Zn2MgS3 [I-4m2] by PET-OMat-S (machine-learned potential) => formation energy -1.01 eV/atom
PdSiGe [I-4m2] by DFT-PBEsol => formation energy -0.02 eV/atom
BaCuAs [P-6m2] by MS2 => formation energy -0.76 eV/atom
RuV2W [Fm-3m] by DFT-PBE => formation energy -0.19 eV/atom
moissanite-6H (carborundum) by PET-OMAD-S (machine-learned potential) => formation energy -0.27 eV/atom [experimental value: formation enthalpy -65.2 kJ/mol, or -0.338 eV/atom (6H, 298 K)]
ordered Mg2Sn0.25Si0.75 [Pm-3m] by DFT-PBE => formation energy -0.15 eV/atom
NbLaSe4 [C2/c] by DFT-r2SCAN => formation energy -1.39 eV/atom
vacancy-ordered double perovskite cesium hexabromostannate(IV) by DFT-r2SCAN => formation energy -1.57 eV/atom